Simulation summary

Compound, Space group, Functional, Remark, Result
LaNiGa3, I4mm, DFT (r2SCAN), "metallic, and in good metals electrons carry most of the heat", electronic thermal conductivity from the Wiedemann–Franz law at 300 K 32 W m-1 K-1; bulk modulus divided by modulus of rigidity 1.90; longitudinal acoustic velocity 4.66 km s⁻¹; transverse sound velocity 2.60 km s⁻¹; average sound velocity 2.89 km s⁻¹; Debye temperature θ_D 324 K; minimum lattice thermal conductivity 0.78 W m-1 K-1
Ba6Sb2AsSe, P21/c, r2SCAN+rVV10, -, cell volume per atom 43.0 Å³/atom
TaNbVO6, "P-31c, no. 163", r2SCAN+U, -, average Bader charge of Ta 2.95 e; average Bader charge of Nb 2.91 e; average Bader charge of V 1.66 e; average Bader charge of O -1.25 e
TlCr(PO4)2, R-3, hybrid DFT (HSE06), -, maximum absolute site-projected moment within Cr spheres 1.71 μB; maximum absolute site-projected moment within Tl spheres 0.29 μB; maximum absolute site-projected moment within O spheres 0.20 μB